Formula; Symmetry; Case; Method; Remark; Result
Al₂O₃ on In₃GaZn₂O₈ (both amorphous); -; "O vacancy with added NH (charge +3; spin moment 1 μB; 1.0 Å into the amorphous In3GaZn2O8 from the interface; nearest its centre are H at 0.5 Å, N at 0.5 Å and O at 1.6 Å) in a stack"; PBEsol on HSE06 geometries; "atoms' shifts narrowly missed their lab check; one small model of the interface; includes a wider rearrangement of the stack; atoms move off their sites"; "initial-state Ga 2p binding-energy shift caused by the defect (one atom 3.1 Å from the defect's centre) 0.54 eV; initial-state O 1s binding-energy shift caused by the defect (one atom 3.1 Å from the defect's centre) 0.64 eV; initial-state O 1s binding-energy shift caused by the defect (one atom 3.2 Å from the defect's centre, the lower in value of 2 sorts there) 0.45 eV; initial-state O 1s binding-energy shift caused by the defect (one atom 3.2 Å from the defect's centre, the higher in value of 2 sorts there) 1.84 eV; initial-state Ga 2p binding-energy shift caused by the defect (one atom 3.4 Å from the defect's centre) 0.59 eV; initial-state Al 2p binding-energy shift caused by the defect (one atom 3.4 Å from the defect's centre) 1.09 eV"
cubic indium oxide; -; V_{In} defect, charge +1, spin 1, on the In site with 6 O at a mean 2.19 Å, about C1 symmetry, nucleus: In with 6 O at 2.12 to 2.47 Å, 4.17 Å from the atom with the most spin, mean of 2 alike; r2SCAN on HSE06 geometries; "a lower, rearranged state exists; the state is in doubt; the isotropic part lacks core polarization"; "isotropic ¹¹⁵In hyperfine coupling a -19.2 MHz; axial ¹¹⁵In hyperfine coupling b (A∥ = a + 2b) 0.23 MHz"
Si0.5Ge0.5(100)-(2×1), with one H on each dimer atom, after replacing 3.3 H per nm² by Cl; -; removal of one surface atom as SiCl(g), 1.23 nm² cell; HSE06//r2SCAN+rVV10; "not checked against measurements; an upper bound; one random arrangement of the alloy"; removal energy (at the easiest site found, with any ligands taken from the surface) 5.53 eV
CF₃C(O)CHC(CF)O* on Ru(0001); -; -; rev-vdW-DF2; -; "shortest bond from adsorbate O to surface Ru 2.01 Å; shortest bond from adsorbate C to surface Ru 2.03 Å; longest O-C bond length within the adsorbate 1.42 Å; longest C-C bond length within the adsorbate 1.53 Å; longest C-F bond length within the adsorbate 1.39 Å"
H-terminated GaN(0001)-(2×2) with N adatoms; -; neutral O atom on N's site, 1.05 nm² supercell; HSE06-D3(BJ)//r2SCAN+rVV10; "r2SCAN+rVV10 missed its lab check; the polar slab has an unscreened field"; "segregation energy from the sixth atomic layer to the second atomic layer (negative if favourable) -0.78 eV; segregation energy from the sixth atomic layer to the fourth atomic layer (negative if favourable) -0.33 eV"
gas-phase dissociation YCl2(OiPr) → YCl2 + OiPr; -; -; PBE0-D3(BJ)//ωB97X-D3(BJ); not checked against measurements; bond dissociation energy at 0 K 4.93 eV
W(CH3C(CH2)(CH3)N)((CH3)3CN) adsorbed on W(110); -; -; optB88-vdW//rev-vdW-DF2; "the same calculation in rev-vdW-DF2 missed its lab check; a ligand is bound by another atom than usual"; formation energy (against W(s), CH4(g), NH3(g) and H2(g)) 3.06 eV
α-Al2O3; R-3c; Y on Al's site, charge +1, spin 1/2, about C1 symmetry, nucleus: O with 3 Al at 1.86 to 1.95 Å and 1 Y at 2.14 Å, 2.25 Å from the atom with the most spin; r2SCAN on HSE06 geometries; in a test radical the isotropic part was over 25% off the all-electron value; "isotropic ¹⁷O hyperfine coupling a -47.0 MHz; axial ¹⁷O hyperfine coupling b (A∥ = a + 2b) -34.4 MHz"
N at the Σ5 (310)[001] symmetric tilt grain boundary in fcc Cu; -; interstitial, 1.24 solute atoms per nm²; LAK + Landauer transport; "the same calculation in r2SCAN missed its lab check on pure metals' clean boundaries; may not be converged"; "specific resistance added to the clean boundary's 0.197 fΩ m²; specific resistance 0.354 fΩ m²; mean electron reflection probability 28.8 %; Landauer conductance per area 0.8133 ×10¹⁵ S/m²"
amorphous In-Zn-O with In:Zn = 1:5; -; "O atom (of a hydroxyl; neighbours Zn at 1.99 Å (which has 4 O), Zn at 2.04 Å (4 O), Zn at 2.10 Å (5 O); H at 0.966 Å; 0.97 Å from the defect) at interstitial H (charge +1; as a hydroxyl; nearest metals Zn at 2.3 Å, Zn at 2.4 Å, Zn at 2.4 Å, Zn at 2.5 Å and Zn at 2.9 Å)"; LAK on r2SCAN geometries; "such values missed their lab check; a learned potential made the glass; includes a lasting rearrangement of the glass"; "quadrupole coupling C_Q of ¹⁷O -6.76 MHz; field-gradient asymmetry η 0.16"
hexagonal lanthanum oxide; P-3m1; N_{O}–V_{La}, charge +1, spin 1/2, on the O site with 4 La at a mean 2.39 Å, about C1 symmetry, nucleus: La with 7 O at 2.35 to 2.68 Å and 1 N at 3.24 Å, 3.24 Å from the atom with the most spin; HSE06; -; "net spin on the atom (in its Voronoi cell) 0.004 electrons; net d spin on the atom (in its PAW sphere) 0.001 electrons; net f spin on the atom (in its PAW sphere) 0.001 electrons"
Ru in place of one Ir atom 2.2 Å below the stepped Ir(211) surface; -; -; rev-vdW-DF2; this method missed its lab check on pure metals; "substitution energy (Ru taken from solid Ru, Ir returned to solid Ir) -0.21 eV; segregation energy (from the like site 4.6 Å deep, negative if this site is favored) -0.04 eV"
cleavage of the Ge–O bond by HF in water for the GeF₃-OGe(OH)₃ cluster model of GeO₂; -; 3 added explicit waters, c(etchant) = 1 mol/L, along the associative path; r2SCAN-D4/SMD//B3LYP-D4; this method missed its lab check; "Gibbs energy of the reactant complex relative to the separated reactants (25 °C) 12.2 kJ/mol; Gibbs energy of the first intermediate relative to the separated reactants (adduct, 25 °C) -50.2 kJ/mol; Gibbs energy of the second transition state relative to the separated reactants (Ge-O forms, 25 °C) -33.9 kJ/mol; Gibbs energy of the second intermediate relative to the separated reactants (adduct, 25 °C) -55.3 kJ/mol; Gibbs energy of the third intermediate relative to the separated reactants (adduct, 25 °C) -61.4 kJ/mol; Gibbs energy of the fourth intermediate relative to the separated reactants (adduct, 25 °C) -49.5 kJ/mol"
(2×1)-reconstructed Si(100) carrying one H on every dimer atom; -; etch step (*Si)2(*SiH)SiH + H2O(g) + H2O(g) → (*Si)(*SiH)SiH(OH) + *SiH + H2O(g) (H2O breaking the Si-Si back bond, with a second H2O as the proton's relay), 1.18 nm² supercell; transition-state theory on r2SCAN+rVV10; this method missed its lab check on barriers; "log10 of the rate constant of crossing the barrier in s⁻¹ (from the adsorbed state, 25 °C) -14.7; log10 of the rate constant of crossing the barrier in s⁻¹ (from the adsorbed state, 250 °C) -4.1; log10 of the rate constant of crossing the barrier in s⁻¹ (from the adsorbed state, 600 °C) 1.5"
cubic ruthenium aluminide (RuAl); Pm-3m; shear plane (110), shear direction [001], isotropic tension held at 2 GPa, remaining stresses relaxed, with the hydrostatically expanded crystal as the stress and strain reference; r2SCAN; run without spin, though a magnetic state lies lower at the highest stress; distance between the Ru-Al neighbours that the load stretches most (at 17.5% shear strain) 2.873 Å
3C-silicon carbide; F-43m; Co_{Si} defect; r2SCAN; -; "distance from the Co atom to its nearest neighbour, C (charge 0) 1.91 Å; displacement of the Co atom from the lattice site (charge 0) 0.03 Å"
the gas-phase reaction Co(dmae)3 → Co(dmae)2 + dmae; -; dmae: 2-dimethylaminoethoxo; PBE0-D3(BJ); "not checked against measurements; a ground state's spin is unsure"; "bond dissociation enthalpy at 298 K 147.0 kJ/mol; reaction entropy at 298 K and 1 bar 201 J/(mol K)"
the reaction ScCl3* → ScCl2* + Cl* on Al/Sc-terminated Al3Sc(111); -; -; RPBE//rev-vdW-DF2; -; "activation barrier from the adsorbed reactant 0.70 eV; energy of the transition state relative to the gas-phase reactant -1.12 eV"
β-Ga2O3; C2/m; C on O's site next to a vacancy of O, charge +1, spin 1/2, on the O site with 3 Ga at a mean 1.91 Å and the O site with 4 Ga at a mean 2.01 Å, about Cs symmetry, nucleus: Ga with 4 O at 1.82 to 1.86 Å, 4.47 Å from the atom with the most spin, mean of 2 alike; r2SCAN on HSE06 geometries; "this charge is never the stable one; the isotropic part lacks core polarization; in a test radical the isotropic part was over 25% off the all-electron value"; "isotropic ⁶⁹Ga hyperfine coupling a 24.5 MHz; axial ⁶⁹Ga hyperfine coupling b (A∥ = a + 2b) 1.71 MHz"
amorphous SiO2 with 4.1 OH per nm²; -; "reaction O-H* + Ru(EtCp)2 → O-Ru(EtCp)* + EtCpH (Ru(EtCp)2 = bis(ethylcyclopentadienyl)ruthenium) at a full inhibitor layer of benzotriazole (bound by benzotriazole + OH* → C6H4N3* + H2O; 2.1 per nm²), 1.45 nm² cell"; r2SCAN+rVV10; "not checked against measurements; one patch of a glass that a learned potential made; the slab has a lower form"; reaction energy (from the separated reactants to the adsorbed products) 0.63 eV
the aqueous cleavage of the Si-N bond of Si(NH2)3-NHSiH3 (a cluster model of silicon nitride) by HF with H3O⁺; -; 3 further explicit waters, etchant at 1 mol/L, its parts already together, associative path; ωB97M-V/SMD//B3LYP-D4; "this method missed its lab check; the change with temperature is unreliable; probably overstates the barrier, as another protonated group would leave first; another path, with a much lower barrier, may be taken instead; ωB97M-V's Si-N barriers are far below those from measured etch rates"; "Gibbs energy barrier at 80 °C (largest rise from the reactants or any minimum reached first) 56.4 kJ/mol; log10 of the Eyring rate per bond in s⁻¹ (80 °C, 1 mol/L of preassociated etchant) 4.5"
amorphous indium gallium zinc oxide with an atomic ratio of In:Ga:Zn = 1:2:1; -; "O atom (bonded to 2 In, 1 Ga and 1 Zn; 3.61 Å from the defect) at interstitial H (charge -1; as a hydroxyl; nearest metals Ga at 2.4 Å, In at 2.5 Å, Ga at 2.8 Å, Ga at 2.9 Å and In at 3.0 Å)"; HSE06 on r2SCAN geometries; "such values missed their lab check; a learned potential made the glass; it may ionize in a larger cell; metals trap two of the electrons, and in HSE06 such forms are almost never as stable as charge +1; includes a lasting rearrangement of the glass"; quadrupole coupling C_Q of ¹⁷O -3.41 MHz
bare monoclinic HfO2(-111); -; reaction Hf* + WCl6(g) → [1 W in Hf's place, with 2 Cl adsorbed]* + HfCl4(g) at a top Hf atom (originally bonded to 6 O), 1.31 nm² cell; ωB97M-V//r2SCAN+rVV10; not checked against measurements; reaction energy of the conversion -2.58 eV
a-HfO₂/a-SiO₂ between TiN(001) electrodes with 1.7 extra O atoms per nm²; -; "O atom (bonded to 2 Si at 1.60 to 1.63 Å with an angle of 156°; 2.5 Å from the defect's centre; 4.5 Å into the amorphous SiO2 from the electrode's outer plane) at F on O's site (2.1 Å into the amorphous SiO2 from the electrode's outer plane) in a stack"; LAK ΔSCF on r2SCAN geometries; "atoms' shifts narrowly missed their lab check; one small model of the interface"; core-level O 1s binding-energy shift (relative to the same atom without the defect) 0.72 eV